DFT results

Compound	Symmetry	System	Method	Remark	Result
4H-SiC	P63mc	C on Si's site next to a vacancy of Si, on the hexagonal site of Si and the quasi-cubic site of Si, net spin 0 μB at charge 0 and 1 μB at charge -1, in a metastable form at charge -1	HSE	the spin is unsure; may be a broken-symmetry spin state; such barriers missed their lab check, and real ones can be far lower	Marcus electron-capture barrier, q = 0 1.24 eV; hole capture barrier from Marcus theory (initial charge state -1) 1.28 eV
wurtzite gallium mononitride	P6₃mc	nearest-neighbor Fᵢ–V_Ga pair, total magnetization (μB): 1 for q = +1, 2 for q = 0	HSE	the spin is unsure; may be a broken-symmetry spin state; the same atoms are lower as another defect; other motions may carry the capture; such barriers missed their lab check, and real ones can be far lower	Marcus electron-capture barrier, q = +1 1.09 eV
β-gallium sesquioxide	C2/m	nearest-neighbor V_O–S_O pair, first O site 3-coordinate by Ga, mean 1.91 Å, second O site 4-coordinate by Ga, mean 2.01 Å, spin-only moments 1 μB (charge +3) and 0 μB (charge +2)	HISS	one charge is never the lowest (negative U); the same atoms are lower as another defect; the pair isn't bound at some charges; such barriers missed their lab check, and real ones can be far lower	Marcus electron-capture barrier, q = +3 1.85 eV
diamond cubic elemental silicon	-	nearest-neighbor Ga_Si–B_Si pair, total magnetization (μB): 0 for q = 0, 1 for q = -1	HISS	the spin is unsure; such barriers missed their lab check, and real ones can be far lower	hole capture barrier from Marcus theory (initial charge state -1) 0.00 eV
zinc-blende SiGe	-	point defect Au_Si, ordered-alloy cell, N↑ − N↓ equivalent to 1 μB with defect charge 0 and 0 μB with defect charge -1	HSE	the spin is unsure; such barriers missed their lab check, and real ones can be far lower	Marcus electron-capture barrier, q = 0 0.60 eV; hole capture barrier from Marcus theory (initial charge state -1) 0.29 eV
zinc-blende GaP	F-43m	Ni on Ga's site, net spin 3 μB at charge 0 and 2 μB at charge -1	DD-r2SCAN	such barriers missed their lab check, and real ones can be far lower	hole capture barrier from Marcus theory (initial charge state -1) 0.15 eV
α-aluminum(III) oxide	-	point defect C_Al, net magnetization 0 μB (q = -1), 1 μB (q = -2), metastable geometry for q = -1	DD-r2SCAN	it has rearranged away from the named sites; one charge is never the lowest (negative U); one vibration describes it poorly; such barriers missed their lab check, and real ones can be far lower	hole capture barrier from Marcus theory (initial charge state -2) 1.66 eV
zinc-blende gallium monoarsenide	-	point defect Ruᵢ, total magnetization (μB): 0 for q = +2, 1 for q = +1	DD-r2SCAN	the carrier changes its orbital on the way; such barriers missed their lab check, and real ones can be far lower	Marcus electron-capture barrier, q = +2 1.26 eV; classical h⁺ capture barrier (CCD curve crossing, q_initial = +1) 0.00 eV; hole capture barrier from Marcus theory (initial charge state +1) 0.00 eV
monoclinic hafnium(IV) oxide	P2₁/c	nearest-neighbor Ta_Hf–Ba_Hf pair, total magnetization (μB): 0 for q = -1, 1 for q = -2	DD-r2SCAN	such barriers missed their lab check, and real ones can be far lower	Marcus electron-capture barrier, q = -1 0.01 eV
bixbyite In2O3	Ia-3	Mg on In's site next to a vacancy of In, on the In site with 6 O neighbours at a mean 2.18 Å and the In site with 6 O neighbours at a mean 2.19 Å, net spin 3 μB at charge +1 and 2 μB at charge 0	HISS	the same atoms are lower as another defect; the host also self-traps holes; such barriers missed their lab check, and real ones can be far lower	hole capture barrier from Marcus theory (initial charge state 0) 0.00 eV
zinc-blende aluminium arsenide	-	point defect Al_As, total magnetization (μB): 2 for q = 0, 1 for q = -1	HSE	such barriers missed their lab check, and real ones can be far lower	Marcus electron-capture barrier, q = 0 0.34 eV; hole capture barrier from Marcus theory (initial charge state -1) 0.61 eV
hafnium zirconate	Pc	point defect Sr_Hf, total magnetization (μB): 1 for q = -1, 0 for q = -2	r²SCAN	one charge is never the lowest (negative U); from an extrapolated curve; such barriers missed their lab check, and real ones can be far lower	Marcus electron-capture barrier, q = -1 1.85 eV
m-zirconium(IV) oxide	-	point defect As_O, O site with 3 Zr ligands, mean bond length 2.09 Å, net spin moment 0 μB when the charge is +1 and 1 μB when it is 0, metastable geometry at charge +1	HSE	it has rearranged away from the named sites; one charge is never the lowest (negative U); the carrier changes its orbital on the way; such barriers missed their lab check, and real ones can be far lower	Marcus electron-capture barrier, q = +1 0.00 eV
α-quartz SiO2	P3221	Zr on Si's site next to interstitial O, net spin 0 μB at charge 0 and 1 μB at charge -1	HISS	a lower electronic state was found; the carrier changes its orbital on the way; one vibration describes it poorly; such barriers missed their lab check, and real ones can be far lower	Marcus electron-capture barrier, q = 0 0.00 eV; classical h⁺ capture barrier (CCD curve crossing, q_initial = -1) 0.30 eV; hole capture barrier from Marcus theory (initial charge state -1) 0.00 eV
tetragonal SrTiO3	I4/mcm	Ir on Ti's site, net spin 3 μB at charge +2 and 2 μB at charge +1	HSE	the carrier changes its orbital on the way; depends on the cell's size; may include a distortion of the host itself; such barriers missed their lab check, and real ones can be far lower	Marcus electron-capture barrier, q = +2 0.41 eV; classical h⁺ capture barrier (CCD curve crossing, q_initial = +1) 0.05 eV; hole capture barrier from Marcus theory (initial charge state +1) 0.05 eV
beta-trisilicon tetranitride	-	nearest-neighbor V_N–Al_Si pair, nitrogen site having 3 silicon neighbours, mean distance 1.73 Å, excess of spin-up over spin-down worth 0 μB at charge 0 and 1 μB at charge -1	HSE	such barriers missed their lab check, and real ones can be far lower	Marcus electron-capture barrier, q = 0 0.27 eV; classical h⁺ capture barrier (CCD curve crossing, q_initial = -1) 2.20 eV; hole capture barrier from Marcus theory (initial charge state -1) 1.38 eV
cassiterite (tin(IV) oxide)	-	point defect P_O, net magnetization 0 μB (q = +7), 1 μB (q = +6), metastable geometry for q = +6	DD-r2SCAN	it has rearranged away from the named sites; one charge is never the lowest (negative U); an unsure charge correction; from an extrapolated curve; such barriers missed their lab check, and real ones can be far lower	Marcus electron-capture barrier, q = +7 0.31 eV; hole capture barrier from Marcus theory (initial charge state +6) 0.28 eV
diamond (carbon)	-	nearest-neighbor V_C–Mg_C pair, total magnetization (μB): 1 for q = +1, 0 for q = 0	HISS	the spin is unsure; may be a broken-symmetry spin state; such barriers missed their lab check, and real ones can be far lower	hole capture barrier from Marcus theory (initial charge state 0) 0.29 eV
rutile (titanium(IV) oxide)	-	point defect Tc_Ti, total magnetization (μB): 3 for q = -2, 4 for q = -3	HISS	a lower electronic state was found; the carrier changes its orbital on the way; depends on the cell's size; such barriers missed their lab check, and real ones can be far lower	Marcus electron-capture barrier, q = -2 0.01 eV
A-type lanthanum sesquioxide	-	point defect C_O, net magnetization 1 μB (q = +5), 0 μB (q = +4), metastable geometry for q = +5	HISS	it has rearranged away from the named sites; one charge is never the lowest (negative U); an unsure charge correction; such barriers missed their lab check, and real ones can be far lower	Marcus electron-capture barrier, q = +5 1.56 eV
C-type yttrium sesquioxide	-	point defect Fe_Y, yttrium site having 6 oxygen neighbours, mean distance 2.28 Å, excess of spin-up over spin-down worth 4 μB at charge +1 and 5 μB at charge 0	DD-r2SCAN	the host also self-traps holes; such barriers missed their lab check, and real ones can be far lower	hole capture barrier from Marcus theory (initial charge state 0) 0.00 eV
B1 magnesium monoxide	-	point defect Cr_Mg, total magnetization (μB): 3 for q = +1, 4 for q = 0	r²SCAN	such barriers missed their lab check, and real ones can be far lower	Marcus electron-capture barrier, q = +1 0.00 eV; classical h⁺ capture barrier (CCD curve crossing, q_initial = 0) 1.26 eV; hole capture barrier from Marcus theory (initial charge state 0) 0.99 eV